DFT results

tetragonal O3SrTi (space group I4/mcm), iridium dopant on a titanium site (Ir_Ti), charge +2, spin 3/2, about C1 symmetry, nucleus: Ir with 6 O at 1.89 to 1.92 Å, part of the defect and with the most spin; DD-PBE0 on HSE06 geometries (remark: transition-metal guests' couplings missed their lab check; much of the isotropic part may be the PAW potential's error; the PAW potential made test molecules' isotropic parts too large; some of the distortion may be the host's own; the orbital term is left out, and may be large; the isotropic part lacks core polarization); A_iso(¹⁹³Ir) -71.3 MHz
a-In–Ga–Zn–O with cation ratio In:Ga:Zn = 1:3:2, O atom (neighbours Ga at 1.83 Å (which has 4 O), Ga at 1.83 Å (4 O), Zn at 1.92 Å (4 O)), quenched sample no. 8, free of defects, convolved with a 1 eV broadening function, energies calibrated on the observed peak of ZnO; r2SCAN with a full core hole (remark: not checked against measurements; a learned potential made the glass); O K-edge XAS peak cross-section (1st of 2 peaks) 1.42 Mb; σ_abs at O K-edge peak 2 of 2 0.38 Mb
Pca2_1 Hf0.5Zr0.5O2 (010) slab in vacuum (6 cation layers), polar axis c, Hf and Zr in alternate planes, 2×1 cell, bare, doped with 2 Y for Hf and 1 O vacancy per 53 Å² cell, dopants in the second cation layer; one-shot HSE06 on r2SCAN+rVV10 orbitals and geometries (remark: the same calculation in r2SCAN+rVV10 missed its lab check; includes a move of the O vacancy to the surface; includes a rearrangement of a face with the dopants in the middle); E_seg(Y) relative to the slab's central layers (negative means segregation is preferred) 0.069 eV per Y
otherwise clean InSb(110), reaction C2H5* + H* → C2H6(g) (recombinative desorption) at two bonded surface atoms (In-C2H5 and Sb-H), 1.80 nm² cell; transition-state theory on ωB97M-V//r2SCAN+rVV10 (remark: r2SCAN+rVV10 missed its lab check on barriers); decadic logarithm of the kinetic constant for passing over the barrier, k in s⁻¹, at 300 °C -0.2; decadic logarithm of the kinetic constant for passing over the barrier, k in s⁻¹, at 400 °C 1.7; decadic logarithm of the kinetic constant for passing over the barrier, k in s⁻¹, at 500 °C 3.2
amorphous indium gallium oxide with an atomic In:Ga ratio of 1:5, O atom (bonded to 1 In and 3 Ga; to 1 In and 2 Ga without the defect; 2.70 Å from the defect) at an O vacancy with two H 3.9 and 4.1 Å away (charge 0; as two H on metals; the missing O was bonded to 3 Ga; the metals nearest to the vacant site are Ga at 2.1 Å, Ga at 2.1 Å, Ga at 2.8 Å, Ga at 2.9 Å and Ga at 2.9 Å); r2SCAN (remark: not checked against measurements; a learned potential made the glass; includes a lasting rearrangement of the glass; with the core hole its sign may differ); ΔEB(O 1s, initial state) with respect to the pristine-film O average -0.02 eV; initial-state O 1s core-level shift (CLS) from the same atom's binding energy in the pristine structure -0.18 eV
a-In–Ga–Zn–O with cation ratio In:Ga:Zn = 10:1:1, O atom (bonded to 3 In and 1 Ga; 2.65 Å from the defect) at an O vacancy holding two H (charge +2; as one H on metal and a hydroxyl; the missing O was bonded to 3 In and 1 Ga; nearest metals Ga at 1.8 Å, In at 2.2 Å, In at 2.5 Å, In at 2.8 Å and In at 3.6 Å); HSE06 on r2SCAN geometries (remark: such values missed their lab check; a learned potential made the glass; includes a lasting rearrangement of the glass); oxygen-17 quadrupolar coupling C_Q -2.19 MHz
Co(tmeda)Cl2 + AlCl3 → Co(tmeda)Cl + AlCl4 with each species adsorbed on Al/Co-terminated CoAl(110), tmeda: tetramethylethylenediamine; harmonic transition-state theory on RPBE//rev-vdW-DF2 (remark: a bond is so stretched that an adsorbate may be little more than its pieces; the program warned about an electronic state; only an estimate, as no saddle converged; further bonds break past the saddle); log10 of the reverse rate constant in s⁻¹ at 300 °C, per site at unit coverages -2.7
supported Nb_3 cluster on θ-TaN(0001) terminated by a complete NH layer at the next N positions, lowest-energy geometry found, no chemical reaction with the support; PBEsol (remark: the same calculation in r2SCAN+rVV10 missed its lab check; rests on an intact structure that is metastable against reacting with the surface; the program warned about an electronic state; an idealized termination); average binding energy per atom of the supported cluster, free-atom reference (positive = bound) 5.48 eV
surface reaction AlCl3* → AlCl2* + Cl* on aluminum-terminated Al3Ta(110) precovered with 8.6 CH3/nm², slab area 1.4 × 10⁻¹⁴ cm² per cell; optB88-vdW//rev-vdW-DF2 (remark: the same calculation in rev-vdW-DF2 missed its lab check on clean surfaces' barriers; the layer has a lower arrangement that the search missed; any barrier to entering the layer is left out; no saddle was found on the path); apparent activation energy along the proposed path, relative to the reactant in the gas phase 1.14 eV
4H-SiC (11-20), clean, C atom (in C2H3O2; bonded to 3 H and C) of reacted acetic acid (split into C2H3O2 (on C and Si) and H (on C)), areal coverage of 0.93 per square nanometer; r2SCAN on r2SCAN+rVV10 geometries (remark: other products may be lower); C Bader charge (ground state) 0.05 e; Bader charge of C with the core hole (hole charge included) -1.10 e; screening electrons gained by the adsorbate with the core hole (Bader count, which overstates charge transfer) 0.29
low quartz (O2Si), vacancy-fluorine pair (Vac_O–F_O), total magnetization (μB): 1 for q = +2, 0 for q = +1, metastable minimum for q = +1; r2SCAN (remark: one charge is never the lowest (negative U); the pair isn't bound at some charges; such values missed their lab check); lattice relaxation energy in charge state +2, starting from the relaxed structure of charge state +1 1.57 eV; Huang–Rhys factor in charge state +2, starting from the geometry of charge state +1 36; effective phonon energy at charge +2, +2/+1 configuration coordinate 38 meV; lattice relaxation energy in charge state +1, starting from the relaxed structure of charge state +2 1.84 eV; Huang–Rhys factor in charge state +1, starting from the geometry of charge state +2 52; effective phonon energy at charge +1, +2/+1 configuration coordinate 31 meV
anatase (O2Ti), chromium dopant on a titanium site (Cr_Ti), net spin moment: 2 μB for charge 0, 3 μB for charge -1; r2SCAN (remark: the carrier changes its orbital on the way; such barriers missed their lab check, and real ones can be far lower); Marcus barrier for conduction-band electron capture by the 0 charge state 0.01 eV
the reaction SiH3OCH3* → CH3O* + SiH3* on Si-terminated ZrSi2(021) (axes c < a < b); RPBE//rev-vdW-DF2 (remark: the reactant is unbound in this method, so this means little); activation barrier relative to the adsorbed reactant 0.20 eV
clean Mo(100) surface after uptake of 5.1 Br atoms/nm², reaction Br(g) → Br(surface), periodic surface cell, 0.79 nm² in area; rev-vdW-DF2//r2SCAN+rVV10 (remark: r2SCAN+rVV10 missed its lab check; r2SCAN+rVV10's magnetism here may be an artefact); average reaction energy from zero to this coverage -4.19 eV
stack of ZrO2 (monoclinic, (010) orientation) between TiN(001) electrodes with its oxygen content raised by 5.5 atoms/nm², N atom (bonded to 6 Ti at 2.04 to 2.26 Å; 2.0 Å from the defect's centre; 4.3 Å into the electrode from the electrode's other outer plane) at interstitial H (3.3 Å into the electrode from the electrode's outer plane) in a stack; LAK ΔSCF on r2SCAN geometries (remark: atoms' shifts narrowly missed their lab check; one small model of the interface; a lower structure may be missing); N 1s core-level shift relative to the same atom in the defect-free structure -0.20 eV
CoSi2 (space group Fm-3m), cleavage through a sheet of Se on Si sites in the (111) plane, fluorite-type structure, 2.05 Se per nm² or 1 per 4 primitive cells of the plane, neutral cell, cut between atomic planes 1.53 Å apart, with Si outermost on both sides; r2SCAN (remark: not checked against measurements); change in the work of rigid separation from the pure host value, per selenium atom -2.17 eV; σ_max of the rigid traction–separation curve 25.4 GPa; relative shift of the maximum traction from the pure-crystal value -17.5 %